Q: What does MACE-MPA-0 (machine-learned potential) give for Ti₆Co₅Cu (Immm, No. 71)?
A: The shear modulus (Hill average) is 36.06 GPa, the Young's modulus (Hill average) is 100.5 GPa, the Poisson's ratio (Hill average) is 0.393, the longitudinal speed of sound in a polycrystal is 5.540 km/s, the transverse speed of sound in a polycrystal is 2.328 km/s and the elastic Debye temperature is 329.8 K.

Q: What does PET-MAD-S 1.6 (machine-learned potential) give for NbZn₂Sn (P4/mmm, No. 123)?
A: The shear modulus (Hill average) is 47.10 GPa, the Young's modulus (Hill average) is 122.9 GPa, the elastic constant C11 is 156.1 GPa, the elastic constant C12 is 89.16 GPa, the elastic constant C13 is 80.06 GPa and the elastic constant C33 is 138.0 GPa.

Q: What does SevenNet-l3i5 (machine-learned potential) give for Ta₇V (R-3m, No. 166)?
A: The shear modulus (Hill average) is 20.32 GPa, the Young's modulus (Hill average) is 58.93 GPa, the elastic constant C11 is 220.1 GPa, the elastic constant C12 is 177.6 GPa, the elastic constant C13 is 186.2 GPa and the elastic constant C33 is 236.0 GPa.

Task: estimate the PET-OMat-S (machine-learned potential) result for NdPt₂Zn₃ (P6/mmm, No. 191).
Answer: shear modulus (Hill average) 44.70 GPa, Young's modulus (Hill average) 118.0 GPa, elastic constant C11 161.2 GPa, elastic constant C12 72.90 GPa, elastic constant C13 78.31 GPa and elastic constant C33 214.1 GPa